Calculated properties

A Ga atom (neighbours O at 1.81, 1.88 and 1.93 Å; H at 1.53 Å; nearest metal Zn at 2.77 Å; 1.53 Å from the defect) at an O vacancy holding two H (charge 0; as two H on metals; the missing O was bonded to 2 In and 1 Zn; nearest metals In at 2.0 Å, In at 2.1 Å, Zn at 2.2 Å, Ga at 2.9 Å and Zn at 3.3 Å) in amorphous InGaZnO4 cooled from the melt at 3 K/ps was studied in r2SCAN (remark: not checked against measurements; a learned potential made the glass; with the core hole its sign may differ), where its initial-state Ga 1s binding energy relative to the average for gallium in the defect-free film equals 0.10 eV and its ΔEB(Ga 1s, initial state) with respect to the same site in the defect-free cell equals -0.11 eV.